When a substitutional nitrogen impurity (N_O) in low-density (5.53 g cm⁻³) amorphous InGaZnO4 (O site, original bond lengths 1.96 Å (Zn), 2.05 Å (In), 2.07 Å (In)) is calculated with DD-PBE0 (remark: a learned potential made the glass; not checked against measurements, and a related check on crystals missed; a single hole may be bound too weakly; one site in one model; includes a lasting rearrangement of the glass), the charge-state transition level (1+/0) under the CBM is 2.04 eV and the charge-state transition level (1+/0) referenced to the VBM is 1.44 eV.